Calculated properties

Compound & Space group & System & Method & Result \\
\hline
β-gallium oxide & - & Hf–Fe complex (Hf$_{Ga}$–Fe$_{Ga}$) & r²SCAN & association energy for Fe$_{Ga}$[0] + Hf$_{Ga}$[+1] ⇌ (Fe$_{Ga}$-Hf$_{Ga}$)[+1] (isolated defects minus complex) 0.06 eV; association energy for Fe$_{Ga}$[-1] + Hf$_{Ga}$[+1] ⇌ (Fe$_{Ga}$-Hf$_{Ga}$)[0] (isolated defects minus complex) 0.63 eV \\
arsenopyrite-type RhP2 & P21/c & (010) surface, ending in P over Rh, from the bulk band edges & HSE06 & valence band maximum below the vacuum level 5.80 eV \\